Simulation summary

crystal, symmetry, system, method, remark, result
PdGeBi, C2/m, "(001) surface, 15.0 Å film", DFT-HSE06, doubtful, work function φ 4.12 eV
indium sulfide, "Cmc21, orthorhombic", "two-dimensional structure, N = 2 layers", r2SCAN+D3(BJ)-ATM, -, ionization energy 6.93 eV